Simulation summary

| crystal | symmetry | functional | result |
|---|---|---|---|
| Zn2SiS4 | No. 121 | a fit to the RPA's screening (on r²SCAN's bands) | screening wave vector 1.27 Å⁻¹ |
| BaCoS2 | No. 122 | DFT (r2SCAN) | formation energy -1.39 eV/atom |